Compound	Space group	Functional	Result
Ba2AcPaN4	P2/m	DFT-r2SCAN	Fermi-level density of states 0.056 per eV per atom
Hf2FeGe2	C2/m	DFT-r2SCAN	avg. Bader vol. (Hf) 15.2 Å^3; avg. Bader vol. (Fe) 13.5 Å^3; avg. Bader vol. (Ge) 19.8 Å^3
Eu5V3O7S6	Pmmn	DFT-r2SCAN	NN V–O separation 1.79 Å; NN Eu–O separation 2.27 Å; NN V–S separation 2.39 Å
CoAuS2	P2/c	r2SCAN shifted to the HSE06 gap	calculated offset of the absorption onset above the band gap 0.02 eV; lowest photon energy with direct absorption coefficient α_dir ≥ 10 μm⁻¹ 1.71 eV; direct-transition absorption coefficient α(589 nm) 30 per μm; η_max of an ideal 0.5 μm thick solar cell (direct transitions only) 24.1 %
Mn2HfSnO6	R3	r2SCAN+U	V/N 11.9 Å³ per atom
BaCaAg4	P6/mmm	DFT-r2SCAN	shortest Ag–Ag bond length 2.78 Å; NN Ca–Ag separation 3.19 Å; NN Ba–Ag separation 3.66 Å
FeP2O7	P21	r2SCAN+U	m* of holes at 8° from the a-axis 2.1 m₀; hole effective mass along b 5.3 m₀; hole effective mass at 8° from the normal to the ab plane 8.6 m₀
Tl3SiTe3	P-1	r2SCAN+rVV10	E_f -0.31 eV atom⁻¹